| Formula | Case | Theory | Wavenumber of the lowest-lying optical phonon at the Brillouin zone centre (negative if imaginary) [1/cm] |
|---|---|---|---|
| InP | -2% equibiaxial strain in (001) | GFN1-xTB (tight binding) | 340.2 |